Calculated properties

According to HISS, a vacant O site with chlorine introduced, located close to where amorphous Al2O3 meets the (001) face of bixbyite In2O3 (0.0 Å into the bixbyite In2O3 from interface 1) (remark: one site in one model; includes a wider rearrangement of the stack; not checked against measurements) has a Cl binding energy at fixed charge state q = +1 (free-atom reference, positive = bound) of 5.55 eV, an energy gained by binding a free Cl atom with the Fermi level at the top of the valence band of bixbyite In2O3 of 2.27 eV, an energy cost of removing the bound Cl as a free atom with E_F at mid-gap of bixbyite-phase In2O3 of 4.04 eV and a binding energy with respect to free atomic chlorine for a Fermi level at the conduction-band edge of bixbyite-type In2O3 (positive means favourable) of 4.55 eV.